Sc4NiAu2Zn [R-3m] / r²SCAN / absolute value of eQV_zz/h at the gold nucleus 20.6 MHz / highest-frequency Au NQR line 10.3 MHz
MgScGaO4 [Imma], Mg on Sc's site, in the growth that favours it most / r2SCAN with HSE06 band edges (remark: further charges may be stable) / formation energy (E_F = E_g/2) 0.09 eV